Simulation summary

According to PBEsol, the Pd(001) surface (11.6-Å-thick slab) has a mean nearest-neighbor separation of 2.723 angstrom, a distance between the top and bottom atomic planes of the slab of 9.605 angstrom and a min. internuclear distance of 2.717 angstrom.